Calculated properties

formula & symmetry & system & method & remark & ionisation energy [eV] \\
\hline
ZnCd2Te3 (1 0 0) surface & C2, monoclinic & slab thickness = 6.7 Å & HISS+SOC & - & 5.87 \\
LaCN2F & P21/m & (110) surface, 6.3 Å film & HSE06 & doubtful: the cells may differ in a second way, such as a distortion that only some of them made, so their differences needn't come from the stated change & 6.21 \\